Simulation summary

a-HfOF2, reaction Hf(NMe2)3* + F* + Ga(NMe2)3(g) → Hf(NMe2)4* + GaF(NMe2)2(g) at a top Hf atom (originally bonded to 6 F), surface area of 1.39 nm² per cell by HSE06-D3(BJ)//r2SCAN+rVV10 (remark: not checked against measurements; one site of one small amorphous model) -> ligand-uptake reaction energy 0.81 eV
amorphous SiO2 bearing 1.4 free OH groups per nm², reaction Si(OiPr)* + iPrOH(g) → Si(OiPr)2* + H* (on O) at a top Si atom (originally bonded to 4 O), surface area of 1.45 nm² per cell by rev-vdW-DF2//r2SCAN+rVV10 (remark: not checked against measurements; a state may be metastable; another Si also takes a fifth neighbour, which the equation doesn't show; one patch of a glass that a learned potential made; the site is in a strained three-membered ring; the surface is metastable, as it has a lower form) -> ligand-uptake reaction energy -0.85 eV
HfF4(100) with one added HfF4 unit, reaction HfH2* + F* + SiH4(g) → HfH3* + SiH3F(g) at the added Hf atom (originally bonded to 6 F), surface area of 1.52 nm² per cell by r2SCAN+rVV10 (remark: not checked against measurements) -> ligand-uptake reaction energy 0.90 eV
fluorinated monoclinic HfO2(-111), with 18.3 F per nm², reaction Hf(NH3)* + NH3(g) → Hf(NH3)2* at a top Hf atom (originally bonded to 6 F; already out on the surface, 6.3 Å from its lattice site), in a rebuilt form of the surface, 1.31 nm² cell by r2SCAN+rVV10 (remark: not checked against measurements; the surface has many rebuilt forms, and lower ones may exist; the surface is metastable, as it has a lower form) -> ligand-uptake reaction energy -1.55 eV
MgF2(110), reaction Mg(C2H5)* + F* + Zn(C2H5)2(g) → Mg(C2H5)2* + ZnF(C2H5)(g) at a top Mg atom (originally bonded to 5 F), surface area of 1.58 nm² per cell by RPBE//r2SCAN+rVV10 (remark: not checked against measurements) -> ligand-uptake reaction energy 2.90 eV
6-coordinate surface site on α-AlF3(01-12), reaction Al(HCOO)* + F* + HCOOH(g) → Al(HCOO)2* + HF(g) at a top Al atom (originally bonded to 6 F), surface area of 1.92 nm² per cell by rev-vdW-DF2//r2SCAN+rVV10 (remark: not checked against measurements; a state may be metastable) -> ligand-uptake reaction energy -0.10 eV